Formula; Symmetry; Case; lab value; Theory; Result
CsCl-type YIr; -; -; -; r²SCAN; "majority-minus-minority spin polarisation of the current 0.0 %; lowest plasma frequency ω_p along any direction 3.70 eV; max. eigenvalue of the ω_p tensor 3.70 eV; ρλ product 27.8 10⁻¹⁶ Ω m²; ρλ along the best axis 27.8 10⁻¹⁶ Ω m²; resistivity × electron MFP, worst axis 27.8 10⁻¹⁶ Ω m²"
Zr2PdN; Cmcm; -; -; PBEsol, from the Fermi surface; direction-averaged plasma frequency 3.97 eV
BaTaNbO6; Pmc21; -; -; r²SCAN; "hydrostatic charge constant (d_h) 18.3 pC/N; largest shear piezoelectric strain constant 62.9 pC/N; maximum thickness-shear electromechanical coupling coefficient k² 22.4 %"
Na2Th3As2O4; I4/mmm; temperature: 300; -; Boltzmann equation in PET-MAD, on a structure that the potential relaxed and DFT didn't; "relative coherence contribution to the lattice thermal conductivity at 300 K (BTE, machine-learned potential) 4 %; 4ph share of the total scattering rate of heat-carrying phonons at 300 K (phonon BTE with an ML potential) 7 %; MLIP-BTE mean free path Λ_50 at 50% thermal conductivity accumulation at 300 K 13.9 nm"
PtAuAl4; R-3m; -; -; r²SCAN, from the optical spectrum; intraband plasma energy ħω_p 7.81 eV
Zn2Si3P4; I41/amd; -; -; r²SCAN; E_f -0.30 eV atom⁻¹
ScPtSn; Pnma; -; -; r²SCAN; total magnetic moment per atom 0.00 μ_B/atom
Bi8Te3; R-3m; -; -; r²SCAN; "energy width of the hyperbolic regime 0.00 eV; C* 3; CIELAB lightness 90; redness (a*) -1; b* -2; solar absorptance of a flat surface 30 %"
CaGeTe2; R-3m; -; -; r²SCAN+rVV10; effective mass of electrons 0.35 mₑ
KCu3S2; C2/m; -; density = 4.46 g/cm³ (CsAg3S2 type, X-ray density, X-ray diffraction); r²SCAN; "density 4.58 g/cc; energy relative to competing phases 23 meV atom⁻¹; energy of cohesion 3.65 eV atom⁻¹"
PtBe; Pm-3m; -; -; r²SCAN+rVV10; total magnetic moment per atom 0.00 μ_B/atom
B2 ScCd; -; -; -; anisotropic Eliashberg theory in PBEsol; anisotropic Eliashberg T_c 0.0 K